Computed values

- AlTlPo2 (I4/mcm), (001)-plane biaxial strain: +1.5%: HSEsol calculated band-gap energy 0.66 eV
- BiGaRbH (P3m1): HSEsol calculated band-gap energy 0.39 eV
- HgNa4P2 (R-3m), under uniaxial strain of +0.75% in the [0001] direction: GGA-PBEsol calculated band-gap energy 0.88 eV
- Fe5PtPdNi3 (Amm2): HSE calculated band-gap energy 0.00 eV
- Ni5U (F-43m): r2SCAN+SOC calculated band-gap energy 0.00 eV
- Ru4SiGe (Pmn21): AM05 calculated band-gap energy 0.00 eV
- Zn2Cd3Se2Te3 (R3m): WC calculated band-gap energy 0.34 eV
- zinc-blende CdSe: GW (G0W0@PBEsol) calculated band-gap energy 1.26 eV [experiment: band gap 1.7 eV (sphalerite, 300 K, direct)]